{"compound": "SrCu2Sn", "space_group": "R-3m, no. 166", "method": "MACE-MPA-0 (machine-learned potential)", "remark": "without LO-TO splitting", "highest-frequency Γ mode without LO–TO splitting [1/cm]": 189}